Cu<sub>3</sub>Al (Immm); r²SCAN; density of states within about 0.4 eV of the Fermi level 0.258 states/eV per atom
V<sub>3</sub>Pd<sub>6</sub>CuAg<sub>2</sub> (Cmmm); DFT-LDA; density of states within about 0.4 eV of the Fermi level 0.879 states/eV per atom
ZrNbSe<sub>2</sub>Te<sub>2</sub> (P2/m), antimony incorporated on the tellurium sublattice (SbTe), on 1 of 8 sublattice sites; r2SCAN+D3(BJ)+SOC; density of states within about 0.4 eV of the Fermi level 0.504 states/eV per atom
Sr<sub>4</sub>SbAs (P4/mmm), barium incorporated on the strontium sublattice (BaSr), on 1 of 16 sublattice sites; GGA-PBEsol; density of states within about 0.4 eV of the Fermi level 0.557 states/eV per atom